Computed values

| Crystal | Symmetry | Theory | Result |
|---|---|---|---|
| CaHfSb3Zn | #11 | r2SCAN+rVV10 | electrons per atom (filled shells, Sb 5p) 4.0; band centre from the Fermi level (filled shells, Sb 5p) -2.37 eV |
| KZnPS4 | P21/m | r2SCAN+rVV10 | electron density of states mass 1.9 m_e; effective density of conduction states at 300 K 6.7e+19 per cm³; distance to the next conduction band 0.41 eV; hole mass 1.5 m_e; hole density of states mass 2.1 m_e; effective density of valence states at 300 K 7.7e+19 per cm³ |
| Na2Se5Si2 | #63 | r2SCAN+rVV10 | nearest neighbours (Si–Se) 2.20 Å; nearest neighbours (Na–Se) 2.97 Å |
| La3Pd2Pt | #65 | DFT-r2SCAN | volume 24.6 Å³ per atom |
| CaGaPd | #62 | DFT-r2SCAN | shear modulus 15.2 GPa; Young's modulus 42.6 GPa; Poisson ratio 0.40; density 5.96 g/cm³; hydrostatic bulk modulus 67.4 GPa; universal anisotropy index 4.7 |
| Zr7O8N4 | P1 | DFT-r2SCAN | gap slope with pressure 5.3 meV/GPa; calculated gap slope with log volume -1.15 eV; calculated least direct gap slope with log volume -1.05 eV; hydrostatic bulk modulus 216 GPa |
| As2CaLaRh2 | #44 | DFT-r2SCAN | states at the Fermi level per eV per atom of its element (Ca 3d) 0.23; states at the Fermi level per eV per atom of its element (La 5d) 0.43; states at the Fermi level per eV per atom of its element (La 4f) 0.088; states at the Fermi level per eV per atom of its element (Rh 4d) 0.69; states at the Fermi level per eV per atom of its element (As 4s) 0.026; states at the Fermi level per eV per atom of its element (As 4p) 0.47 |
| C15H16N2O4S | P-1 | r2SCAN+rVV10 | formation energy -0.24 eV per atom |
| Mn3O14Sb3Y2 | #12 | r2SCAN+U | net spin moment (with spin-orbit coupling) 4.00 μB per formula unit |
| CuInTi | #63 | DFT-r2SCAN | nearest neighbours (Cu–In) 2.65 Å; nearest neighbours (Ti–Cu) 2.68 Å |
| Ag3CsLa2S5 | #63 | r2SCAN+rVV10 | electron density of states mass 0.33 m_e; effective density of conduction states at 300 K 4.8e+18 per cm³; distance to the next conduction band 0.51 eV; hole mass 1.5 m_e; hole density of states mass 2.3 m_e; effective density of valence states at 300 K 8.8e+19 per cm³ |
| BaEuNaO9Si3 | #19 | DFT-r2SCAN | formation energy -3.08 eV per atom |
| Li6UO6 | R-3m | DFT-r2SCAN | elastic constant (C11) 149 GPa; elastic constant (C12) 62.4 GPa; elastic constant (C13) 42.3 GPa; elastic constant (C33) 163 GPa; elastic constant (C44) 41.6 GPa; elastic constant (C14) 18.4 GPa |
| MgPtGe | Pnma | DFT-r2SCAN | states at Fermi level with spin-orbit coupling 0.30 per eV per atom |
| Ga12PtY4 | #229 | DFT-r2SCAN | bulk modulus 88 GPa |
| F3OW | #19 | r2SCAN+U | magnetic moment 0.00 μB per atom |
| Rb2GeO3 | P21/c | r2SCAN shifted to the HSE06 gap | refractive index at 589 nm (along b) 1.63; refractive index at 589 nm (at 37° from c) 1.63; refractive index at 589 nm (at 20° from a) 1.65 |
| C7H12NO5P | #2 | r2SCAN+rVV10 | nearest neighbours (H–O) 1.00 Å; nearest neighbours (H–N) 1.03 Å; nearest neighbours (C–H) 1.08 Å; nearest neighbours (C–O) 1.35 Å; nearest neighbours (C–C) 1.38 Å; nearest neighbours (P–O) 1.51 Å |
| Ga2SnTi5 | #140 | DFT-r2SCAN | magnetic moment 0.56 μB per atom |
| Fe2NNiZn | #65 | DFT-r2SCAN | log moment slope with log volume 0.92; hydrostatic bulk modulus 180 GPa |
| BiInSe3 | #36 | r2SCAN+rVV10 | electron mass (along a) 0.19 m_e; electron mass (along b) 0.40 m_e; electron mass (along c) 0.61 m_e |
| C2La6NO3 | #12 | DFT-r2SCAN | mean Bader charge (La) 1.71 e; mean Bader charge (C) -2.03 e; mean Bader charge (O) -1.46 e; mean Bader charge (N) -1.84 e |
| F6InNaSi | #149 | DFT-r2SCAN | calculated band gap 4.59 eV |
| Rh5Sc | #65 | DFT-r2SCAN | interband ε2 (0.5 eV) 125; interband ε2 (0.75 eV) 85; interband ε2 (1 eV) 70; interband ε2 (1.25 eV) 58; interband ε2 (1.5 eV) 46; interband ε2 (2 eV) 31 |